DFT results

Crystal	Symmetry	Theory	Result
PdAu2Cu9	#164	r²SCAN	ΔEf -0.07 eV per atom
SrCaMgPBi	#36	DFT-LDA	hole effective mass (harmonic mean over directions) 0.306 m₀